DFT results

According to DFT (PBEsol), tetragonal SrO₂ (strontium peroxide) [I4/mmm, tetragonal] (on the lattice of BaO2) has a mean nearest-neighbour distance of 1.874 Å and an average distance from the Sr site to its 10 nearest neighbors of 2.742 Å. According to DFT (PBE), rhombohedral SnTi₅N₈ [R-3m, rhombohedral] (on the lattice of SnGe5N8) has a mean nearest-neighbour distance of 1.958 Å and a first-shell ⟨d⟩ at the Ti site of 2.009 Å. According to DFT (PBEsol), L10 NiFe [P4/mmm] (+3% uniaxial strain along [001], other dimensions held) has a mean nearest-neighbour distance of 2.473 Å, a shortest Ni–X distance (X in the first shell) of 2.473 Å and a longest Ni bond length in the first coordination shell of 2.520 Å. According to DFT (PBE), a 2D slab of Zr₂SSe₃ has a mean nearest-neighbour distance of 2.645 Å, a thickness between the outermost atoms of 3.262 Å, a lattice parameter along the a axis of 3.771 Å, a lattice parameter b of 13.05 Å and an average distance from the Zr site to its 6 nearest neighbors of 2.672 Å. According to DFT (PBE), cubic Pd₃Mn [Pm-3m, cubic] (on the lattice of Ni3Mn) has a mean nearest-neighbour distance of 2.521 Å and an average distance from the Pd site to its 12 nearest neighbors of 2.521 Å. According to PBE+D3(BJ), monoclinic In₃SbS₂Se₄ [Cm, monoclinic] (+1.5% uniaxial strain along [100], other dimensions held) has a mean nearest-neighbour distance of 2.651 Å, a shortest In–X distance (X in the first shell) of 2.514 Å and a longest In bond length in the first coordination shell of 3.043 Å. According to DFT (PBEsol), Ba2Fe2OS2F2 [I4/mmm] (-3.6% uniaxial strain along [001], other dimensions held) has a mean nearest-neighbour distance of 2.385 Å, a shortest S–X distance (X in the first shell) of 2.553 Å and a longest S bond length in the first coordination shell of 2.553 Å. At the DFT (r2SCAN) level, monoclinic Pd₃In₂Bi₂ [C2/m, monoclinic] (on the lattice of Ni3In2Bi2) shows a mean nearest-neighbour distance of 2.668 Å and a first-shell ⟨d⟩ at the Pd site of 2.744 Å.